According to DFT-PBEsol, InPt₂Mg [I4/mmm] has a density of states within about 0.2 eV of the Fermi energy of 0.234 states/eV per atom, an average Fermi velocity of 10.42 10⁵ m/s, a shear modulus (VRH average) of 62.67 GPa, a modulus of elasticity (Hill average) of 166.0 GPa, a C11 of 219.1 GPa and a C12 of 111.9 GPa.
According to DFT (r2SCAN), Sn₃Si₂C₃ [Fmm2] has a density of states within about 0.2 eV of the Fermi energy of 0.510 states/eV per atom.
At the DFT-PBEsol level, MnCo2Pb [Fm-3m] shows a density of states within about 0.2 eV of the Fermi energy of 0.377 states/eV per atom, an average Fermi velocity of 5.160 10⁵ m/s, a spin polarization P close to the Fermi level of 61.32 %, a shear modulus (VRH average) of 67.75 GPa, a modulus of elasticity (Hill average) of 179.8 GPa and a C11 of 229.1 GPa.
According to DFT (LDA), SnAgSb [P3m1] has a density of states within about 0.2 eV of the Fermi energy of 0.473 states/eV per atom and an average Fermi velocity of 9.934 10⁵ m/s.
At the DFT (r2SCAN) level, Ga₃RuCaLi [R3m] shows a density of states within about 0.2 eV of the Fermi energy of 0.580 states/eV per atom.
At the DFT-PBEsol level, CrTi₂Mg [P4/mmm] (fixed MgTi₂Mo cell) shows a density of states within about 0.2 eV of the Fermi energy of 1.130 states/eV per atom and an average Fermi velocity of 2.067 10⁵ m/s.
According to AM05, orthorhombic NiGe (biaxially strained by +0.8% in the (010) plane) has a density of states within about 0.2 eV of the Fermi energy of 0.304 states/eV per atom, a strain energy of 0.446 meV/atom and a mean in-plane stress (negative in compression) of 0.694 GPa.
At the PBEsol+SOC level, Al₃Co₄Ge [P4/mmm] (biaxially strained by -2% in the (001) plane) shows a density of states within about 0.2 eV of the Fermi energy of 0.517 states/eV per atom, a largest atomic spin magnetic moment of 0.487 μ_B and a largest single-atom μ_orb (magnitude) of 0.015 μ_B.
At the DFT (r2SCAN) level, YCa₂S₃ [P3̄m1] (ε_[0001] = +1.5%, uniaxial) shows a density of states within about 0.2 eV of the Fermi energy of 0.217 states/eV per atom, a strain energy of 1.550 meV/atom and a longitudinal stress in uniaxial tension (+) or compression (−) of 1.505 GPa.
According to optB88-vdW, LaCuN [P42/mmc] has a density of states within about 0.2 eV of the Fermi energy of 0.687 states/eV per atom.
According to optB88-vdW, WVGe2Si2 [Cm] has a density of states within about 0.2 eV of the Fermi energy of 0.362 states/eV per atom.
According to hybrid DFT (HSE06), RuTi₂Zr [P4/mmm] has a density of states within about 0.2 eV of the Fermi energy of 0.767 states/eV per atom and an average Fermi velocity of 3.681 10⁵ m/s.
At the hybrid DFT (HSE06) level, NiV₄ [C2/m] shows a density of states within about 0.2 eV of the Fermi energy of 0.638 states/eV per atom.
According to DFT (r2SCAN), WRuIrCu [Pmmm] has a density of states within about 0.2 eV of the Fermi energy of 0.534 states/eV per atom, an average Fermi velocity of 3.708 10⁵ m/s, an isotropically averaged Drude plasma energy of 4.090 eV and a direction-averaged ρλ of 15.22 10⁻¹⁶ Ω m².
According to HISS+SOC, HfTiTe4 [P2/m] (at 4.5 GPa) has a density of states within about 0.2 eV of the Fermi energy of 0.187 states/eV per atom.
According to hybrid DFT (HSE06), Ti3In2Al [P4/mmm] has a density of states within about 0.2 eV of the Fermi energy of 0.539 states/eV per atom.
According to DFT-PBEsol, Co₃TaS₄ [P4̄3m] (remark: not the ground state; doubtful: the run may have ended in a false, metastable or unconverged electronic or spin state) has a density of states within about 0.2 eV of the Fermi energy of 0.930 states/eV per atom, a spin polarization P close to the Fermi level of -46.70 %, a shear modulus (VRH average) of 22.53 GPa, a modulus of elasticity (Hill average) of 55.68 GPa, a C11 of 94.43 GPa and a C12 of 5.43 GPa.
At the DFT (LDA) level, PtMn₂W [P4/mmm] shows a density of states within about 0.2 eV of the Fermi energy of 0.926 states/eV per atom, an average Fermi velocity of 3.429 10⁵ m/s, a spin polarization P close to the Fermi level of -12.14 % and a largest atomic spin magnetic moment of 0.793 μ_B.
According to LDA (VWN), Zr₂As [P4/nmm] has a density of states within about 0.2 eV of the Fermi energy of 0.608 states/eV per atom.
According to HISS, δ-Ni₂Al₃ [P3̄m1] (ε_[112̄0] = -3%, uniaxial) has a density of states within about 0.2 eV of the Fermi energy of 0.191 states/eV per atom, a strain energy of 8.835 meV/atom and a longitudinal stress in uniaxial tension (+) or compression (−) of -7.251 GPa.
According to DFT-PBEsol, Ti5NbRh2 [P-4m2] has a density of states within about 0.2 eV of the Fermi energy of 1.311 states/eV per atom, a shear modulus (VRH average) of 30.07 GPa, a modulus of elasticity (Hill average) of 85.22 GPa, a C11 of 229.1 GPa, a C12 of 129.8 GPa and a C13 of 141.7 GPa.
According to DFT (r2SCAN), Cu₄ZrHf [F4̄3m] has a density of states within about 0.2 eV of the Fermi energy of 1.048 states/eV per atom.
According to HSE12s, Zr2TiGa [P4/mmm] (on the lattice of Zr2TiSn) has a density of states within about 0.2 eV of the Fermi energy of 0.828 states/eV per atom.
At the LDA (VWN) level, Zn3CdO4 [Pmmm] shows a density of states within about 0.2 eV of the Fermi energy of 0.040 states/eV per atom.
At the LAK level, MoNbCN [P6̄m2] shows a density of states within about 0.2 eV of the Fermi energy of 0.340 states/eV per atom.
According to DFT-PBEsol, CuP [Cmcm] (remark: doubtful) has a density of states within about 0.2 eV of the Fermi energy of 0.390 states/eV per atom and an average Fermi velocity of 6.935 10⁵ m/s.
According to vdW-DF-cx, LaTiPt2Ga [I-4m2] has a density of states within about 0.2 eV of the Fermi energy of 0.883 states/eV per atom.
According to DFT (LDA), InRu₂Ta [Fm3̄m] (fixed TaRu₂Al cell) has a density of states within about 0.2 eV of the Fermi energy of 0.123 states/eV per atom.
According to hybrid DFT (HSE06), V₄NbTi [F4̄3m] has a density of states within about 0.2 eV of the Fermi energy of 1.648 states/eV per atom.
According to DFT-PBEsol, Co₂ZrBa [P4/mmm] has a density of states within about 0.2 eV of the Fermi energy of 0.848 states/eV per atom, an average Fermi velocity of 2.038 10⁵ m/s, a spin polarization P close to the Fermi level of -25.50 % and a largest atomic spin magnetic moment of 0.306 μ_B.
At the DFT (r2SCAN) level, LuO₃ [Cmcm] (+2% biaxial strain in (001), no Poisson relaxation) shows a density of states within about 0.2 eV of the Fermi energy of 1.055 states/eV per atom, a strain energy of 5.570 meV/atom and a mean in-plane stress (negative in compression) of 3.909 GPa.
At the DFT (LDA) level, CdSb₂ [I4₁22] (biaxially strained by +1.5% in the (110) plane) shows a density of states within about 0.2 eV of the Fermi energy of 0.139 states/eV per atom, a strain energy of 3.608 meV/atom and a mean in-plane stress (negative in compression) of 1.182 GPa.